Calculated properties

Calculations on an O atom (in a molecule with no bond to the surface; bonded to C; one of 6 alike) of intact adsorbed Mo(CO)6 on am-HfO2 with a surface OH concentration of 6.7 per nm² (0.84 nm⁻² coverage) with r2SCAN ΔSCF on r2SCAN+rVV10 geometries (remark: its lab check passed, but had no case like this; one small patch, and a learned potential made the glass) yield an E_B(O 1s) (adsorbate-free surface E_vac = 0, calibrated to one experimental line) of 538.79 eV, a binding energy offset of the oxygen 1s photoemission peak from the substrate's own peak of 4.44 eV, an initial-state contribution to the O 1s core-level shift relative to the substrate peak of 3.86 eV and a final-state contribution to the O 1s core-level shift relative to the substrate peak of 0.58 eV.
With HSE06 ΔSCF on r2SCAN+rVV10 geometries, we obtain for a surface O atom (bonded to 2 H and Zn; donating 2 H bonds to F; 0.6 Å above the adsorbate-free surface's top heavy atom) beside reacted NF3 (split into NO (with O from the slab, on O) and 3 × F (on Zn)) on hydroxyl-covered wurtzite-type ZnO(0001) bearing 5.6 bridge-bonded OH groups per square nanometer (0.92 nm⁻² coverage) (remark: its lab check passed, but had no case like this; the slab has an unscreened polarization field; the slab's own field lowers the top's lines by roughly 0.2 eV against the substrate's; other products may be lower) an E_B(O 1s) (adsorbate-free surface E_vac = 0, calibrated to one experimental line) of 536.39 eV and a binding energy offset of the oxygen 1s photoemission peak from the substrate's own peak of 3.27 eV.